First-principles data

Crystal & Symmetry & Theory & States at the Fermi level [per eV per atom] \\
\hline
Ir$_{2}$RhTa & P4/mmm, #123 & DFT (r2SCAN) & 0.34 \\
In$_{4}$Ti$_{5}$Zn & P4/mmm, #123 & DFT (r2SCAN) & 0.51 \\
Ir$_{2}$MgSi$_{2}$ & I4/mmm, #139 & DFT (r2SCAN) & 0.36 \\
Au$_{4}$Ga$_{2}$LaMg & R$\bar{3}$m, #166 & DFT (r2SCAN) & 0.36 \\
MoRh$_{2}$Zn$_{2}$ & Cmmm, #65 & DFT (r2SCAN) & 0.46 \\
GeLa$_{4}$SeTe$_{2}$ & P2/m, #10 & r2SCAN+rVV10 & 0.44 \\
Ca$_{3}$Ga$_{8}$Pt$_{3}$ & C2/m, #12 & DFT (r2SCAN) & 0.32 \\
NbNiPZr & P2$_{1}$/m, #11 & DFT (r2SCAN) & 0.68 \\
La4Ru & I41/amd & DFT (r2SCAN) & 1.03 \\
CoSn$_{2}$Ti$_{6}$ & P$\bar{6}$2m, #189 & DFT (r2SCAN) & 0.51 \\
AuP$_{2}$Pd$_{8}$ & C2/m, #12 & DFT (r2SCAN) & 0.44 \\
BNi$_{3}$Zn$_{2}$ & C2/m, #12 & DFT (r2SCAN) & 0.42 \\
Hf2TiB2 & Immm & DFT (r2SCAN) & 0.34 \\
CCe$_{3}$In & Pm$\bar{3}$m, #221 & DFT (r2SCAN) & 0.96 \\
Ba$_{2}$CoZn$_{4}$ & I4/mmm, #139 & DFT (r2SCAN) & 0.40 \\
As$_{2}$HfP$_{2}$Ti$_{3}$ & P3m1, #156 & DFT (r2SCAN) & 0.35 \\